| formula | space group | method | AlPS3Se–GaPS3Se mixing energy (P1 endmembers as reference) [meV per atom] |
|---|---|---|---|
| AlGaP2S6Se2 | P1 | GGA-PBEsol | 0.043 |